Simulation summary

La/Ga co-doped BaTiO<sub>3</sub> perovskite (4 La replacing Ba and 4 Ga replacing Ti per 8 f.u.), single SQS, fully relaxed, space group Cc, pseudocubic a ≤ b ≤ c by DFT (LDA) (remark: not checked against measurements) -> cell parameter a 3.883 Å, cell parameter along the b axis 3.883 Å, unit cell parameter c 3.913 Å, V/f.u. 59.00 Å³, average bond angle at anions shared by neighboring octahedra 169.9 deg, largest departure of a unit-cell angle from 90° 0.2 deg
planar-constrained hexagonal h-GaN with 8.33% of the cations replaced by Mg and 8.33% by Zr, pinned to the wurtzite polymorph's (0001) surface mesh, biaxial in-plane strain of -2%, cation disorder from a single Ga<sub>40</sub>Mg<sub>4</sub>Zr<sub>4</sub>N<sub>48</sub> SQS by DFT (LDA) (remark: not checked against measurements) -> unit-cell parameter a 3.143 Å, c lattice parameter 5.171 Å
polar orthorhombic (Pca21) HfO2 with Sr on 3.12% of the cation sites, compensating vacancies on 1.56% of the O sites and uncompensated vacancies on 3.12% of the O sites, stress-free, one quasi-random Hf31SrO61 cell by DFT-PBEsol (remark: not checked against measurements) -> unit-cell parameter a 5.238 Å, unit-cell edge b 5.016 Å, c lattice parameter 5.050 Å
polar orthorhombic (Pca21) Hf0.25Zr0.75O2 with Sc on 12.5% of the cation sites and compensating vacancies on 3.12% of the O sites, stress-free, one quasi-random Zr21Hf7Sc4O62 cell by DFT-PBEsol (remark: not checked against measurements) -> unit-cell parameter a 5.215 Å, unit-cell edge b 5.045 Å, c lattice parameter 5.083 Å
Mg-alloyed rock-salt BaO containing 1 Mg in place of Ba per 16 formula units, sp. gr. R3m, zero applied stress, pseudo-cubic basis with c ≥ b ≥ a by r2SCAN+rVV10 (remark: not checked against measurements) -> cell parameter a 5.491 Å, cell parameter along the b axis 5.491 Å, unit cell parameter c 5.491 Å, V/f.u. 41.39 Å³, largest departure of a unit-cell angle from 90° 0.3 deg
rutile TiO<sub>2</sub> supercell (16 formula units) containing 1 interstitial H plus 1 Lu substituting for Ti, lowest-energy configuration in the search, zero-stress geometry, symmetry P1, a ≤ b along the parent rutile axes by r2SCAN+rVV10 (remark: not checked against measurements; the rutile cell can't hold a distortion that may lower it) -> cell parameter a 4.580 Å, cell parameter along the b axis 4.653 Å, unit cell parameter c 2.982 Å, V/f.u. 31.77 Å³, largest departure of a unit-cell angle from 90° 0.8 deg
CaTiO<sub>3</sub> (perovskite, 8 f.u.) with W-for-Ti substitution (×1) and Ca vacancy (×1), stress-free P1 cell, most stable ordering found, pseudocubic frame with a ≤ b ≤ c by DFT (LDA) (remark: not checked against measurements) -> cell parameter a 3.765 Å, cell parameter along the b axis 3.772 Å, unit cell parameter c 3.772 Å, V/f.u. 53.55 Å³
(111)-oriented CaTiO<sub>3</sub>/CaHfO<sub>3</sub> perovskite superlattice, period of 3 + 1 cation planes, relaxed to zero stress, P21/c, pseudocubic frame with a ≤ b ≤ c by r2SCAN+rVV10 (remark: not checked against measurements) -> cell parameter a 3.845 Å, cell parameter along the b axis 3.858 Å, unit cell parameter c 3.858 Å, V/f.u. 57.20 Å³, average bond angle at anions shared by neighboring octahedra 151.9 deg, largest departure of a unit-cell angle from 90° 1.2 deg
AlN:Zr with compensating cation vacancies, layered hexagonal with the layers fixed flat, cation-site fractions 6.25% Zr and 2.08% vacant, pinned to the wurtzite polymorph's (0001) surface mesh, biaxial in-plane strain of -3%, cation disorder from a single Al<sub>44</sub>Zr<sub>3</sub>N<sub>48</sub> SQS by DFT-PBEsol (remark: not checked against measurements) -> unit-cell parameter a 3.063 Å, c lattice parameter 4.633 Å
Mg/Si co-doped rocksalt Al<sub>0.75</sub>Sc<sub>0.25</sub>N with 4.17% Mg and 4.17% Si on the cation sites, cell and ions relaxed to zero stress, single Al<sub>32</sub>Sc<sub>12</sub>Si<sub>2</sub>Mg<sub>2</sub>N<sub>48</sub> SQS cell by DFT (r2SCAN) (remark: not checked against measurements) -> unit-cell parameter a 4.178 Å
In/Lu co-doped rocksalt AlN with 4.17% In and 4.17% Lu on the cation sites, cell and ions relaxed to zero stress, single Al<sub>44</sub>In<sub>2</sub>Lu<sub>2</sub>N<sub>48</sub> SQS cell by DFT (r2SCAN) (remark: not checked against measurements) -> unit-cell parameter a 4.111 Å
Si-substituted wurtzite Zn<sub>0.67</sub>Mg<sub>0.33</sub>O (cation-site fraction 4.17%) with compensating cation vacancies (cation-site fraction 4.17%), cell and ions relaxed to zero stress, single Zn<sub>28</sub>Mg<sub>16</sub>Si<sub>2</sub>O<sub>48</sub> SQS cell by hybrid DFT (HSE06) (remark: not checked against measurements) -> unit-cell parameter a 3.251 Å, c lattice parameter 5.158 Å
planar-constrained hexagonal h-AlN with 16.7% of the cations replaced by Mg and 16.7% by Zr, pinned to the wurtzite polymorph's (0001) surface mesh, biaxial in-plane strain of +3%, cation disorder from a single Al<sub>32</sub>Mg<sub>8</sub>Zr<sub>8</sub>N<sub>48</sub> SQS by DFT-PBEsol (remark: not checked against measurements) -> unit-cell parameter a 3.348 Å, c lattice parameter 4.386 Å
layered hexagonal (held flat) AlN with Mg on 25% of the cation sites and Zr on 25% of the cation sites, with the dopants filling whole columns along c, Al<sub>24</sub>Mg<sub>12</sub>Zr<sub>12</sub>N<sub>48</sub> supercell, cell shape and volume relaxed to zero stress by DFT (LDA) (remark: not checked against measurements) -> unit-cell parameter a 3.440 Å, c lattice parameter 4.383 Å
Ta/N co-doped BaTiO<sub>3</sub> perovskite (1 Ta replacing Ti and 1 N replacing O per 8 f.u.), lowest-energy configuration found, zero stress, space group Cm, pseudocubic axes with a ≤ b ≤ c by DFT-PBEsol (remark: not checked against measurements) -> cell parameter a 3.994 Å, cell parameter along the b axis 3.994 Å, unit cell parameter c 4.031 Å, V/f.u. 64.30 Å³, average bond angle at anions shared by neighboring octahedra 172.7 deg, largest departure of a unit-cell angle from 90° 0.1 deg
Be/Ge co-doped zinc-blende GaN (4.17% Be and 4.17% Ge, as fractions of cation sites), cell and ions relaxed to zero stress, single Ga<sub>44</sub>Be<sub>2</sub>Ge<sub>2</sub>N<sub>48</sub> SQS cell by DFT (r2SCAN) (remark: not checked against measurements) -> unit-cell parameter a 4.477 Å
rock salt Zn0.67Mg0.33O with Si on 2.08% of the cation sites and compensating vacancies on 2.08% of the cation sites, stress-free, one quasi-random Zn30Mg16SiO48 cell by r2SCAN+rVV10 (remark: not checked against measurements) -> unit-cell parameter a 4.226 Å
anatase TiO<sub>2</sub> supercell of 12 formula units with 4 Mg and 8 Sb substituting for Ti, lowest-energy ordering found, mechanically free, monoclinic Cm, ideal anatase axes chosen so that a ≤ b by r2SCAN+rVV10 (remark: not checked against measurements) -> cell parameter a 3.920 Å, cell parameter along the b axis 3.921 Å, unit cell parameter c 9.769 Å, V/f.u. 37.54 Å³, largest departure of a unit-cell angle from 90° 0.3 deg
layered hexagonal (held flat) AlN with Mg on 16.7% of the cation sites and Ti on 16.7% of the cation sites, clamped to the wurtzite phase's (0001) plane at -2% biaxial strain, one quasi-random Al32Mg8Ti8N48 cell by r2SCAN+rVV10 (remark: not checked against measurements) -> unit-cell parameter a 3.122 Å, c lattice parameter 4.508 Å
Li/V co-doped rocksalt AlN with 12.5% Li and 12.5% V on the cation sites, cell and ions relaxed to zero stress, single Al<sub>36</sub>Li<sub>6</sub>V<sub>6</sub>N<sub>48</sub> SQS cell by DFT-PBEsol (remark: not checked against measurements) -> unit-cell parameter a 4.066 Å
polar orthorhombic (Pca21) HfO2 with Lu on 6.25% of the cation sites and compensating vacancies on 1.56% of the O sites, (111) film at -2% biaxial strain, one quasi-random Hf30Lu2O63 cell by r2SCAN+rVV10 (remark: not checked against measurements) -> unit-cell parameter a 5.189 Å, unit-cell edge b 4.992 Å, c lattice parameter 5.044 Å
perovskite (BaZrO<sub>3</sub>)_8 cell with Zr occupying 1 of the Ba positions and 1 more left vacant, lowest-energy configuration found, zero stress, Pmm2, pseudocubic axes a ≤ b ≤ c by DFT-PBEsol (remark: not checked against measurements) -> cell parameter a 4.097 Å, cell parameter along the b axis 4.132 Å, unit cell parameter c 4.163 Å, V/f.u. 70.49 Å³, average bond angle at anions shared by neighboring octahedra 161.5 deg
polar orthorhombic (Pca21) HfO2 with Y on 3.12% of the cation sites and V on 3.12% of the cation sites, stress-free, one quasi-random Hf30YVO64 cell by DFT (r2SCAN) (remark: not checked against measurements) -> unit-cell parameter a 5.274 Å, unit-cell edge b 5.032 Å, c lattice parameter 5.065 Å
zinc blende GaN with Mg on 8.33% of the cation sites and Ta on 4.17% of the cation sites, stress-free, one quasi-random Ga42Mg4Ta2N48 cell by DFT (LDA) (remark: not checked against measurements) -> unit-cell parameter a 4.489 Å